First-principles data

compound, system, functional, remark, result
hydroxylated α-Al2O3(0001) surface with 15.3 bridging OH groups per nm², "F atom (bonded to Ga; accepting an H bond from O; one of 3 alike) of intact adsorbed GaF3, surface coverage 0.73 nm⁻²", PBEsol ΔSCF on r2SCAN+rVV10 geometries, not checked against measurements, chemical shift ΔEb of the fluorine 1s binding energy relative to fluorine bonded to gallium in GaF3 vapour -3.17 eV
"dehydrated a-SiO2 (strained, exposed Si sites, 1.4 free OH nm⁻²)", "F atom (in CF2; bonded to C; one of 2 alike) of reacted CF2 (inserted into a surface Si-O bond), surface coverage 0.69 nm⁻²", r2SCAN ΔSCF on r2SCAN+rVV10 geometries, "not checked against measurements; one small patch, and a learned potential made the glass; the surface is metastable, as it has a lower form; other products may be lower", "chemical shift ΔEb of the fluorine 1s binding energy relative to fluorine bonded to carbon in CF2 vapour -2.68 eV; F 1s XPS shift due to initial-state effects, relative to C-bound F in CF2 vapor -1.41 eV; final-state contribution to the F 1s core-level shift relative to F bonded to C in gas-phase CF2 -1.27 eV"